Relaxed structures from a DFT study of interstitial Na near the interface of SiO2 on Si3N4

They can include metastable forms and reference structures, such as a clean host or a free molecule. Learned potentials proposed many of the starting structures, and made any amorphous part.

A periodic cell (H11N81NaO75Si97, net moment 1 μB), relaxed in r2SCAN:
265
Lattice="11.3 0 0 0 11.3 0 0.0291 0.0511 25.4063" pbc="T T T"
O 6.304 10.119 0.117
Si 6.878 8.601 0.235
N 1.792 6.454 0.346
Si 3.214 9.701 0.308
O 10.512 10.563 0.31
O 8.969 5.886 0.368
N 10.711 7.831 0.404
Si 9.636 2.228 0.674
O 5.018 5.899 0.758
N 4.191 8.336 0.799
O 11.096 2.921 0.879
N 1.677 9.236 0.879
Si 1.16 1.988 1.038
Si 6.144 4.793 1.111
N 3.786 11.119 1.069
N 8.314 3.088 1.279
Si 5.519 10.883 1.275
Si 3.474 3.834 1.35
Si 10.005 6.597 1.415
N 6.274 1.029 1.563
O 2.566 2.526 1.627
N 5.099 3.482 1.67
N 9.268 0.846 1.799
N 6.638 7.931 1.807
Si 10.632 11.102 1.88
N 11.198 5.481 1.989
Si 1.516 6.12 1.977
Si 7.782 1.577 2.06
N 0.686 0.86 2.192
N 2.719 4.968 2.337
N 7.125 5.267 2.434
Si 5.041 8.379 2.369
Si 1.315 9.149 2.593
Si 5.52 2.124 2.71
Si 8.051 3.871 2.811
N 10.992 9.74 2.841
N 5.222 10.02 2.777
N 9.161 7.106 2.892
Si 3.765 10.977 2.877
Si 7.408 6.923 2.971
H 10.27 9.041 2.981
N 1.498 7.499 3.093
N 7.076 2.521 3.389
Si 10.99 4.6 3.467
H 3.64 6.838 3.462
N 2.395 10.149 3.506
N 4.329 1.204 3.59
N 0.896 3.412 3.719
N 9.496 3.832 3.744
N 4.414 7.451 3.669
Si 0.719 1.683 3.82
Si 2.413 4.236 3.87
H 9.751 1.909 4.117
N 10.467 1.261 4.413
Si 9.679 6.72 4.544
N 11.176 5.975 4.632
N 6.829 7.401 4.571
N 3.548 3.473 4.839
N 2.455 5.591 4.83
Si 1.394 6.852 4.769
N 1.973 1.121 4.863
Si 3.546 1.83 5.056
N 8.437 5.566 5.089
Si 1.896 10.7 5.1
H 7.428 2.432 5.225
Si 5.241 7.186 5.162
Si 9.019 4.031 5.473
N 0.324 10.415 5.663
Si 10.277 0.315 5.773
N 9.282 7.785 5.843
Si 7.791 6.859 5.92
N 8.086 2.695 5.962
N 4.912 5.658 5.988
Si 3.406 4.806 6.075
N 1.841 7.71 6.213
N 3.072 10.142 6.239
N 8.917 10.688 6.268
H 10.831 5.03 6.411
H 5.543 10.666 6.418
N 5.058 8.269 6.547
N 4.167 1.534 6.637
N 10.138 4.343 6.681
Si 3.35 8.519 6.799
Si 9.296 9.095 6.897
Si 4.28 11.146 6.969
N 10.737 0.871 7.296
N 2.218 5.19 7.407
Si 5.806 5.272 7.417
N 7.019 6.573 7.397
Si 0.361 10.659 7.373
Si 7.465 2.493 7.562
N 6.119 3.573 7.653
N 7.698 9.171 7.744
Si 1.806 6.801 7.752
Si 6.327 8.146 7.849
Si 7.977 10.909 7.75
N 6.802 0.877 7.897
Si 4.558 2.737 7.949
N 10.759 9.311 7.952
N 1.626 0.23 8.15
N 0.533 3.181 8.297
Si 10.218 3.821 8.272
N 3.151 7.703 8.331
Si 0.52 1.517 8.41
N 8.924 2.717 8.519
Si 1.899 4.095 8.661
N 4.211 10.879 8.695
N 4.919 5.562 8.845
N 3.169 3.08 8.91
N 0.564 6.983 8.965
Si 5.644 0.46 9.212
N 8.87 11.18 9.198
Si 0.23 8.636 9.311
Si 4.291 7.025 9.437
Si 2.598 10.991 9.438
N 5.604 8.173 9.46
Si 9.402 1.476 9.604
N 10.179 4.898 9.608
H 5.295 5 9.603
N 5.084 1.952 9.653
N 1.689 9.572 9.879
N 11.086 1.271 9.979
H 9.326 4.88 10.147
N 1.657 4.847 10.207
Si 0.212 5.772 10.221
N 6.43 10.712 10.297
Si 3.57 2.313 10.403
N 2.422 0.991 10.694
Si 8.025 11.209 10.676
Si 5.838 9.191 10.823
N 10.889 8.724 10.902
N 8.429 1.605 10.996
N 3.842 6.511 11.034
H 8.775 7.095 11.055
Si 0.662 0.875 11.374
Si 2.899 5.035 11.362
Si 1.165 9.237 11.475
N 3.655 3.495 11.721
Si 9.958 7.582 11.775
N 11.137 6.285 11.86
O 7.011 8.779 11.917
N 4.443 9.21 11.913
N 8.686 10.775 12.234
Si 3.748 7.664 12.309
N 0.934 10.694 12.3
N 2.021 8.037 12.421
Si 9.074 1.184 12.499
N 10.776 1.61 12.605
O 2.218 5.439 12.801
O 5.616 4.765 12.922
Si 1.132 6.634 12.943
Si 7.415 9.964 12.995
N 6.069 11.092 13.053
Si 4.529 3.564 13.241
N 9.614 8.207 13.334
Si 4.588 10.275 13.317
H 10.155 9.049 13.508
O 5.415 2.279 13.614
O 3.245 11.16 13.558
O 8.046 1.644 13.702
N 4.656 7.078 13.75
Si 1.683 10.766 13.819
Si 6.012 5.991 13.898
O 7.462 6.781 13.894
Si 6.504 1.171 13.972
Si 0.113 1.907 14.132
O 1.216 3.081 14.172
O 0.815 6.891 14.531
Si 8.412 7.977 14.52
O 3.614 3.777 14.624
O 0.892 0.579 14.656
O 1.504 9.447 14.71
N 7.559 9.468 14.65
N 4.832 9.57 14.909
O 10.276 2.245 15.217
Si 4.51 7.938 15.24
O 6.2 5.187 15.313
Si 2.26 3.302 15.401
O 6.38 0.556 15.493
Si 1.522 8.027 15.459
Si 6.277 10.211 15.624
O 3.043 7.635 15.836
O 9.109 7.788 15.971
O 2.446 1.884 16.238
O 5.62 7.421 16.342
O 1.513 4.353 16.453
Si 6.327 5.993 16.7
Si 10.252 2.006 16.803
O 10.488 5.787 16.826
O 0.816 8.23 16.897
O 8.765 1.527 17.156
Si 9.296 6.799 17.227
O 6.179 9.964 17.244
Si 1.701 0.901 17.346
O 0.094 0.974 17.27
O 7.815 6.116 17.345
Si 0.202 4.665 17.394
O 1.981 10.578 17.478
O 10.571 3.367 17.59
O 5.472 5.137 17.74
Si 1.228 9.257 18.09
O 4.7 2.785 18.366
Si 7.988 1.779 18.535
O 7.297 3.248 18.569
Si 5.85 10.763 18.611
O 6.84 0.706 18.735
O 2.271 1.573 18.721
Si 5.821 3.906 18.701
O 9.676 7.509 18.656
O 11.109 9.715 18.739
O 4.389 0.147 18.755
O 0.608 5.115 18.888
Si 3.837 1.629 19.102
O 2.105 8.401 19.197
Si 9.994 8.846 19.531
O 9.063 1.496 19.706
O 8.579 9.59 19.767
O 6.044 9.831 19.936
O 5.755 4.598 20.163
O 3.809 6.51 20.22
Si 0.725 4.99 20.485
Si 2.499 7.466 20.476
O 3.922 2.093 20.66
O 1.849 3.839 20.736
Si 7.386 9.831 20.848
O 1.298 6.449 20.941
O 10.615 8.728 21.041
Si 4.858 5.596 21.059
Si 8.984 0.972 21.231
O 10.65 4.536 21.276
Si 3.131 3.233 21.475
O 7.676 11.315 21.503
O 10.258 0.051 21.598
O 2.904 8.434 21.721
O 8.96 2.389 22.038
O 4.08 4.472 21.988
O 5.804 6.506 21.971
O 7.291 8.685 21.996
Si 10.851 9.939 22.124
Si 10.055 3.529 22.444
O 1.132 10.243 22.355
O 2.731 2.483 22.838
O 11.318 2.654 22.937
Si 6.824 7.387 22.867
Si 2.196 9.182 22.961
O 8.088 6.439 23.261
O 10.14 9.443 23.481
Si 1.412 2.911 23.673
O 9.348 4.298 23.692
O 1.455 4.59 23.751
O 1.284 8.118 23.784
Na 5.147 3.314 23.912
O 3.681 6.507 23.989
O 3.225 9.809 24.056
Si 8.342 5.334 24.434
N 6.115 7.763 24.374
Si 2.523 5.5 24.588
H 9.516 1.805 24.704
O 1.52 1.837 24.875
O 6.897 4.692 24.977
Si 4.706 7.155 25.12
Si 9.965 9.246 25.074
O 3.384 4.227 25.173
O 8.442 8.861 25.308
Si 1.07 7.972 25.38

A periodic cell (H11N81NaO75Si97, charge +1), relaxed in r2SCAN:
265
Lattice="11.3 0 0 0 11.3 0 0.0291 0.0511 25.4063" pbc="T T T"
O 6.299 10.155 0.127
Si 6.869 8.636 0.238
N 1.796 6.482 0.345
Si 3.205 9.741 0.301
O 10.497 10.593 0.31
O 8.963 5.902 0.37
N 10.708 7.859 0.406
Si 9.624 2.26 0.671
O 5.003 5.938 0.772
N 4.18 8.379 0.81
O 11.082 2.95 0.895
N 1.665 9.276 0.865
Si 1.145 2.014 1.039
Si 6.129 4.828 1.106
N 3.774 11.162 1.071
N 8.297 3.116 1.274
Si 3.468 3.849 1.329
Si 5.506 10.921 1.277
Si 9.998 6.622 1.405
N 6.258 1.064 1.577
O 2.556 2.548 1.628
N 5.088 3.518 1.682
N 9.255 0.88 1.806
N 6.624 7.976 1.822
Si 10.614 11.132 1.874
N 11.195 5.509 1.986
Si 1.513 6.146 1.968
Si 7.77 1.608 2.061
N 0.672 0.888 2.2
N 2.708 4.973 2.329
N 7.112 5.297 2.431
Si 5.028 8.43 2.377
Si 1.298 9.2 2.57
Si 5.513 2.164 2.714
Si 8.04 3.902 2.802
N 10.975 9.776 2.84
N 5.204 10.073 2.79
N 9.149 7.121 2.891
Si 3.749 11.034 2.876
Si 7.395 6.949 2.96
H 10.26 9.064 2.959
N 1.471 7.55 3.071
N 7.067 2.557 3.395
Si 10.977 4.619 3.448
H 3.597 6.932 3.482
N 2.381 10.19 3.497
N 4.3 1.282 3.614
N 0.878 3.427 3.721
N 9.491 3.845 3.73
N 4.406 7.498 3.686
Si 0.705 1.695 3.826
Si 2.378 4.248 3.854
H 9.723 1.874 4.099
N 10.46 1.271 4.431
Si 9.657 6.724 4.535
N 11.16 5.996 4.628
N 6.824 7.393 4.58
N 2.418 5.677 4.727
Si 1.339 6.925 4.73
N 1.96 1.142 4.891
N 3.436 3.53 4.984
Si 3.522 1.867 5.108
N 8.432 5.556 5.098
Si 1.893 10.714 5.095
H 7.406 2.458 5.212
Si 5.241 7.215 5.164
Si 9.025 4.023 5.459
N 0.327 10.403 5.659
Si 10.279 0.303 5.773
N 9.27 7.776 5.846
Si 7.787 6.846 5.924
N 8.065 2.707 5.957
Si 3.31 4.994 5.963
N 4.871 5.666 6.016
N 1.847 7.703 6.212
N 3.078 10.141 6.224
N 8.917 10.676 6.268
H 10.845 5.01 6.38
H 5.557 10.678 6.395
N 5.064 8.277 6.558
N 4.177 1.533 6.676
N 10.167 4.309 6.655
Si 3.353 8.524 6.801
Si 9.296 9.082 6.899
Si 4.29 11.128 6.959
N 10.742 0.852 7.299
N 2.277 5.168 7.368
Si 5.795 5.268 7.435
N 7.006 6.551 7.397
Si 0.361 10.637 7.371
Si 7.47 2.483 7.553
N 6.065 3.54 7.643
Si 1.822 6.792 7.746
N 7.699 9.157 7.747
Si 7.984 10.895 7.75
N 6.797 0.866 7.913
Si 6.331 8.134 7.862
N 10.763 9.285 7.947
N 1.635 0.204 8.14
Si 4.676 2.549 8.088
Si 10.252 3.793 8.247
N 0.586 3.156 8.262
N 3.164 7.687 8.325
Si 0.533 1.492 8.405
N 8.929 2.709 8.503
Si 1.957 4.06 8.632
N 4.221 10.838 8.686
N 4.901 5.541 8.849
N 3.266 3.085 8.879
N 0.577 6.948 8.942
Si 5.666 0.367 9.236
N 8.882 11.168 9.188
Si 0.236 8.605 9.304
Si 4.295 7.014 9.447
Si 2.599 10.962 9.433
N 5.616 8.144 9.469
Si 9.405 1.467 9.597
N 10.218 4.851 9.594
H 5.269 4.978 9.61
N 5.101 1.857 9.707
N 1.695 9.544 9.87
N 11.091 1.27 9.969
H 9.365 4.831 10.134
N 1.706 4.827 10.165
Si 0.241 5.735 10.209
N 6.471 10.645 10.297
Si 3.57 2.294 10.42
N 2.418 0.988 10.668
Si 8.056 11.177 10.68
Si 5.864 9.14 10.849
N 10.898 8.689 10.892
N 8.435 1.581 10.989
N 3.857 6.497 11.038
H 8.789 7.051 11.046
Si 0.652 0.863 11.375
Si 2.923 5.021 11.355
Si 1.17 9.214 11.47
N 3.674 3.478 11.712
N 11.161 6.252 11.842
Si 9.968 7.543 11.771
O 7.038 8.742 11.936
N 4.46 9.186 11.913
N 8.707 10.754 12.236
Si 3.759 7.646 12.32
N 0.946 10.679 12.281
N 2.029 8.014 12.408
Si 9.082 1.17 12.499
N 10.784 1.6 12.598
O 2.226 5.412 12.784
O 5.617 4.75 12.925
Si 1.145 6.611 12.939
Si 7.435 9.943 13.005
N 6.087 11.073 13.038
Si 4.54 3.547 13.252
N 9.622 8.169 13.328
Si 4.605 10.258 13.317
H 10.185 8.994 13.516
O 3.257 11.142 13.533
O 5.42 2.254 13.6
O 8.052 1.633 13.693
N 4.657 7.062 13.754
Si 1.696 10.752 13.808
Si 6.014 5.973 13.91
O 7.465 6.76 13.902
Si 6.513 1.152 13.967
Si 0.122 1.897 14.131
O 1.22 3.074 14.168
O 0.832 6.874 14.522
Si 8.421 7.952 14.525
O 0.904 0.567 14.638
O 3.617 3.759 14.619
O 1.516 9.428 14.688
N 7.573 9.451 14.654
N 4.845 9.558 14.903
O 10.278 2.226 15.207
Si 4.516 7.928 15.245
O 6.194 5.17 15.323
Si 2.261 3.293 15.404
O 6.39 0.538 15.484
Si 1.529 8.017 15.458
Si 6.288 10.195 15.631
O 3.05 7.628 15.839
O 9.123 7.777 15.971
O 2.443 1.874 16.235
O 5.635 7.415 16.335
O 1.524 4.353 16.448
Si 6.334 5.985 16.707
Si 10.252 2.002 16.798
O 10.499 5.785 16.825
O 0.815 8.231 16.887
O 8.76 1.54 17.149
Si 9.305 6.792 17.233
O 6.175 9.959 17.247
Si 1.698 0.896 17.35
O 0.091 0.964 17.26
O 7.825 6.107 17.34
Si 0.212 4.662 17.393
O 1.981 10.574 17.473
O 10.585 3.361 17.578
O 5.471 5.147 17.754
Si 1.223 9.256 18.086
O 4.691 2.796 18.376
Si 7.984 1.787 18.53
O 7.291 3.254 18.573
Si 5.846 10.769 18.611
O 6.841 0.708 18.723
O 2.264 1.575 18.721
Si 5.817 3.913 18.713
O 9.677 7.507 18.66
O 11.104 9.714 18.732
O 4.386 0.157 18.752
O 0.612 5.116 18.887
Si 3.83 1.636 19.106
O 2.101 8.402 19.191
Si 9.991 8.849 19.531
O 9.062 1.506 19.7
O 8.574 9.59 19.769
O 6.037 9.84 19.937
O 5.755 4.607 20.176
O 3.808 6.522 20.224
Si 0.719 5.001 20.485
Si 2.495 7.475 20.474
O 3.91 2.098 20.666
O 1.836 3.845 20.744
Si 7.38 9.844 20.845
O 1.295 6.458 20.941
O 10.616 8.744 21.042
Si 4.853 5.607 21.064
Si 8.978 0.987 21.225
O 10.639 4.554 21.274
Si 3.12 3.241 21.476
O 7.671 11.328 21.497
O 10.252 0.07 21.6
O 2.898 8.451 21.716
O 8.948 2.405 22.033
O 4.069 4.483 21.991
O 5.793 6.514 21.99
O 7.277 8.706 22.001
Si 10.846 9.958 22.12
Si 10.04 3.548 22.437
O 1.126 10.265 22.358
O 2.719 2.499 22.845
O 11.301 2.677 22.944
Si 6.811 7.411 22.87
Si 2.193 9.205 22.952
O 8.08 6.471 23.272
O 10.133 9.462 23.481
Si 1.399 2.932 23.67
O 9.327 4.314 23.689
O 1.445 4.611 23.76
O 1.284 8.138 23.78
Na 5.165 3.356 23.856
O 3.678 6.54 23.993
O 3.223 9.833 24.052
Si 8.332 5.357 24.43
N 6.107 7.794 24.384
Si 2.521 5.525 24.578
H 9.513 1.828 24.705
O 1.5 1.863 24.88
O 6.881 4.725 24.98
Si 4.695 7.192 25.127
Si 9.957 9.273 25.07
O 3.392 4.252 25.16
O 8.437 8.888 25.331
Si 1.066 7.999 25.372

A periodic cell (H11N81NaO75Si97, charge +1), relaxed in HSE06:
265
Lattice="11.3 0 0 0 11.3 0 0.0291 0.0511 25.4063" pbc="T T T"
O 6.304 10.153 0.136
Si 6.87 8.633 0.245
Si 3.212 9.735 0.308
O 10.491 10.589 0.323
O 8.98 5.897 0.367
N 1.799 6.483 0.363
N 10.713 7.861 0.424
Si 9.629 2.259 0.69
O 5.015 5.929 0.778
N 4.192 8.377 0.816
O 11.084 2.952 0.915
N 1.673 9.273 0.877
Si 1.148 2.027 1.053
Si 6.141 4.819 1.111
N 3.781 11.154 1.079
N 8.297 3.111 1.288
Si 3.475 3.852 1.342
Si 5.511 10.913 1.286
Si 10.002 6.619 1.411
N 6.265 1.055 1.591
O 2.559 2.555 1.645
N 5.095 3.514 1.689
N 9.262 0.884 1.817
N 6.626 7.97 1.827
Si 10.619 11.135 1.882
N 11.199 5.511 2
Si 1.515 6.148 1.985
Si 7.774 1.607 2.071
N 0.678 0.89 2.204
N 2.711 4.974 2.337
N 7.12 5.293 2.434
Si 5.035 8.427 2.384
Si 1.303 9.203 2.578
Si 5.518 2.158 2.718
Si 8.042 3.898 2.813
N 10.981 9.779 2.847
N 5.207 10.07 2.797
N 9.15 7.118 2.892
Si 3.753 11.032 2.882
Si 7.398 6.942 2.964
H 10.269 9.067 2.958
N 1.471 7.553 3.083
N 7.07 2.552 3.402
Si 10.978 4.622 3.461
H 3.598 6.931 3.482
N 2.385 10.192 3.505
N 4.305 1.279 3.618
N 0.876 3.424 3.724
N 9.492 3.846 3.742
N 4.407 7.495 3.688
Si 0.708 1.692 3.828
Si 2.374 4.242 3.855
H 9.737 1.896 4.118
N 10.463 1.273 4.433
Si 9.654 6.722 4.532
N 11.159 5.998 4.635
N 6.821 7.391 4.576
N 2.413 5.671 4.726
Si 1.341 6.922 4.735
N 1.964 1.142 4.89
N 3.431 3.528 4.986
Si 3.524 1.865 5.106
N 8.428 5.56 5.091
Si 1.894 10.717 5.101
H 7.413 2.462 5.208
Si 5.24 7.209 5.164
Si 9.023 4.031 5.465
N 0.327 10.41 5.663
Si 10.282 0.303 5.774
N 9.265 7.778 5.839
Si 7.784 6.853 5.918
N 8.063 2.715 5.957
Si 3.309 4.993 5.96
N 4.87 5.664 6.01
N 1.857 7.696 6.213
N 3.074 10.139 6.23
N 8.919 10.677 6.264
H 10.823 5.036 6.388
H 5.554 10.668 6.41
N 5.062 8.274 6.552
N 4.18 1.531 6.672
N 10.155 4.328 6.665
Si 3.355 8.522 6.8
Si 9.294 9.084 6.891
Si 4.284 11.128 6.964
N 10.732 0.849 7.305
N 2.283 5.167 7.365
Si 5.793 5.268 7.427
N 7.001 6.552 7.387
Si 0.353 10.636 7.374
Si 7.469 2.486 7.551
N 6.064 3.541 7.641
Si 1.833 6.789 7.745
N 7.693 9.158 7.726
Si 7.978 10.894 7.74
Si 6.328 8.133 7.849
N 6.793 0.867 7.906
N 10.758 9.28 7.941
N 1.631 0.206 8.129
Si 4.679 2.545 8.082
Si 10.252 3.795 8.249
N 0.585 3.157 8.257
N 3.169 7.688 8.323
Si 0.533 1.493 8.402
N 8.93 2.71 8.498
Si 1.958 4.061 8.625
N 4.214 10.841 8.688
N 4.906 5.54 8.842
N 3.266 3.083 8.87
N 0.584 6.946 8.934
Si 5.662 0.367 9.228
N 8.877 11.159 9.175
Si 0.24 8.601 9.293
Si 4.303 7.013 9.438
Si 2.591 10.968 9.423
N 5.622 8.143 9.457
Si 9.41 1.453 9.574
N 10.223 4.855 9.593
H 5.277 4.98 9.6
N 5.094 1.855 9.698
N 1.69 9.547 9.853
N 11.09 1.263 9.958
H 9.381 4.821 10.148
N 1.713 4.83 10.154
Si 0.25 5.738 10.2
N 6.469 10.645 10.286
Si 3.564 2.294 10.407
N 2.408 0.991 10.655
Si 8.054 11.176 10.667
Si 5.875 9.136 10.837
N 10.908 8.679 10.883
N 8.442 1.573 10.967
N 3.868 6.49 11.026
H 8.803 7.036 11.033
Si 2.931 5.02 11.342
Si 0.653 0.855 11.36
Si 1.177 9.208 11.454
N 3.671 3.473 11.7
N 11.174 6.251 11.834
Si 9.977 7.535 11.761
O 7.058 8.743 11.911
N 4.48 9.168 11.904
N 8.713 10.756 12.219
Si 3.769 7.635 12.309
N 0.954 10.674 12.263
N 2.044 8.015 12.391
Si 9.087 1.168 12.478
N 10.792 1.589 12.581
O 2.239 5.417 12.77
O 5.605 4.737 12.928
Si 1.159 6.615 12.925
Si 7.448 9.936 12.988
N 6.098 11.059 13.022
Si 4.53 3.532 13.243
N 9.617 8.163 13.313
Si 4.622 10.239 13.302
H 10.182 8.981 13.51
O 3.273 11.116 13.504
O 5.412 2.239 13.581
O 8.046 1.639 13.657
N 4.662 7.053 13.745
Si 1.712 10.744 13.782
Si 6.516 1.145 13.94
Si 6.013 5.962 13.903
O 7.459 6.752 13.886
Si 0.12 1.879 14.12
O 1.177 3.089 14.196
O 0.847 6.884 14.506
Si 8.417 7.941 14.508
O 0.944 0.573 14.608
O 3.598 3.73 14.603
N 7.58 9.443 14.637
O 1.518 9.43 14.671
N 4.86 9.548 14.888
O 10.253 2.141 15.185
Si 4.526 7.922 15.232
O 6.201 5.165 15.315
Si 2.245 3.292 15.407
Si 1.541 8.024 15.444
O 6.404 0.533 15.456
Si 6.299 10.195 15.61
O 3.058 7.636 15.822
O 9.113 7.76 15.954
O 2.428 1.881 16.244
O 5.636 7.403 16.326
O 1.534 4.366 16.451
Si 6.337 5.976 16.699
Si 10.248 1.978 16.782
O 10.505 5.798 16.835
O 0.835 8.24 16.875
O 8.765 1.528 17.165
Si 9.299 6.793 17.227
O 6.177 9.97 17.227
O 0.095 0.962 17.267
O 7.824 6.102 17.335
Si 1.699 0.897 17.359
Si 0.21 4.66 17.379
O 10.578 3.362 17.509
O 1.98 10.577 17.484
O 5.48 5.129 17.739
Si 1.231 9.252 18.086
O 4.697 2.795 18.402
Si 7.989 1.78 18.542
O 7.295 3.245 18.584
Si 5.853 10.766 18.6
O 6.849 0.699 18.725
O 2.275 1.569 18.725
Si 5.826 3.911 18.716
O 9.659 7.514 18.652
O 11.11 9.693 18.735
O 4.397 0.156 18.753
O 0.594 5.069 18.886
Si 3.837 1.628 19.116
O 2.109 8.398 19.187
Si 9.988 8.843 19.534
O 9.057 1.504 19.717
O 8.577 9.586 19.777
O 6.045 9.832 19.921
O 5.769 4.627 20.166
O 3.813 6.527 20.233
Si 0.716 4.984 20.481
Si 2.493 7.471 20.471
O 3.902 2.082 20.678
O 1.839 3.841 20.753
Si 7.377 9.838 20.844
O 1.292 6.448 20.911
O 10.607 8.74 21.047
Si 4.86 5.609 21.061
Si 8.975 0.976 21.238
O 10.642 4.544 21.278
Si 3.122 3.235 21.48
O 7.667 11.319 21.501
O 10.244 0.057 21.615
O 2.877 8.441 21.722
O 8.959 2.391 22.048
O 4.082 4.473 21.974
O 5.792 6.507 22
O 7.264 8.7 21.997
Si 10.84 9.946 22.131
Si 10.042 3.544 22.443
O 1.118 10.252 22.369
O 2.722 2.51 22.855
Si 6.809 7.408 22.874
O 11.308 2.691 22.962
Si 2.186 9.197 22.963
O 8.075 6.47 23.278
O 10.135 9.453 23.495
Si 1.407 2.947 23.682
O 9.32 4.316 23.681
O 1.456 4.621 23.776
O 1.284 8.134 23.798
Na 5.173 3.369 23.854
O 3.683 6.537 24.014
O 3.217 9.826 24.06
Si 8.336 5.357 24.433
N 6.111 7.792 24.39
Si 2.528 5.527 24.601
H 9.522 1.835 24.72
O 1.508 1.887 24.896
O 6.893 4.72 24.989
Si 4.706 7.186 25.14
Si 9.957 9.269 25.084
O 3.395 4.252 25.175
O 8.439 8.883 25.345
Si 1.07 7.998 25.389
